compound	space group	method	remark	formation enthalpy [eV atom⁻¹]
AlIn4AsN2Sb2	Cm	GAM	doubtful: it includes the strain energy of another functional's geometry	0.33